{"compound": "amorphous form of InGaZnO4", "system": "O atom (bonded to 1 In and 2 Ga at 1.86 to 2.21 Å), defect-free, melt-quenched sample 1", "method": "HSE06 on r2SCAN geometries", "remark": "such values missed their lab check; a learned potential made the glass", "¹⁷O quadrupolar coupling constant C_Q [MHz]": 5.03}